Calculated properties

HfZrRu$_2$Sn$_2$ (P-4m2, no. 115) | r2SCAN+SOC | calculated E$_{gap}$ 0.00 eV